Simulation summary

r2SCAN+rVV10 run on surface-aminated monoclinic HfO₂(001) with 3.8 × 10¹⁴ bridging NH₂/cm² and 3.8 × 10¹⁴ bridging OH/cm², after adsorption of 0.9 × 10¹⁴ HF/cm², 1.05 nm^2 surface supercell (remark: a rebuilt layer, which a real surface needn't reach; the starting surface has a lower form) finished: mean Bader charge per added hydrogen atom bonded to 1 N = 0.39 e, r(H-N), average bond length for added H atoms bonded to 1 N = 1.015 Å
r2SCAN+rVV10 run on Si(100)-(2×1):H (one H on each dimer atom) with 5.1 H per nm² replaced by Br, 1.18 nm^2 surface supercell finished: mean Bader charge per added bromine atom bonded to 1 Si = -0.68 e, r(Br-Si), average bond length for added Br atoms bonded to 1 Si = 2.229 Å
r2SCAN+rVV10 run on restructured amorphous SiO₂ surface bearing OH groups following uptake of 4.1 HF per nm², 1.45 nm^2 surface supercell (remark: a rebuilt layer, which a real surface needn't reach; one patch of a glass that a learned potential made) finished: mean Bader charge per added fluorine atom bonded to 1 Si = -0.86 e, r(F-Si), average bond length for added F atoms bonded to 1 Si = 1.579 Å
r2SCAN+rVV10 run on β-Si₃N₄(101̄0) with 2.3 HF/nm² adsorbed on the bare surface, 1.32 nm^2 surface supercell (remark: a rebuilt layer, which a real surface needn't reach) finished: mean Bader charge per added fluorine atom bonded to 1 Si = -0.87 e, r(F-Si), average bond length for added F atoms bonded to 1 Si = 1.582 Å